Computed values

- SnHfSi2O8 (I-4m2), neutral silicon antisite on the tin site (Si_Sn), 48-atom cell, chemical potentials of the pure elements: PBE (remark: doubtful) E_f -0.24 eV
- LaMn2Si2 (I4/mmm), (101) surface, 11.1 Å film: PBEsol E_vac − E_F 4.63 eV
- HfNi, (001) film, about 8 Å thick: LDA density of states N(E) averaged over approximately E_F ± 0.2 eV 0.849 states/eV per atom
- ZrHf2CN2 (10-10) surface (P-3m1), 5.6 Å thick film: optB88-vdW E_vac − E_F 4.11 eV
- matlockite-type yttrium oxide chloride (100) surface, 3.9 Å thick film: SevenNet-l3i5+D3(BJ) (machine-learned potential) surface formation energy 0.54 J/m²
- Li2KPS4 (I-42m), neutral sulfur antisite on the phosphorus site (S_P), 32-site supercell: LDA (remark: doubtful) net spin magnetic moment per cell 0.000 μ_B, maximum local spin moment 0.000 μ_B
- ordered Si0.25Ge0.75 (Imm2): PBEsol volume per atom 22.1 Å3/atom
- ordered GaP0.4As0.6 (010) surface (Cm), 5.9 Å thick film: PBEsol+D3 E_vac − E_VBM 5.18 eV
- lanthanum hafnium titanium oxide (La2HfTiO7) (Imma): PBEsol (remark: doubtful) electron band mass 1.53 mₑ
- hexagonal germanium oxide (0001) surface, 5.7 Å thick film: PBE0@PBE theoretical energy gap 4.64 eV; vs expt.: bulk GeO2 (hexagonal, quartz type, P3121): band gap 6.6 eV
- TaYBr2Cl6 (P1): PET-OMat-S+D3(BJ) (machine-learned potential) E_form -1.85 eV per atom
- intermetallic Cd2Al5 (I4/mmm), silver substitutional on cadmium (Ag_Cd), 1 of 10 replaced: PBEsol substitutional energy -0.33 eV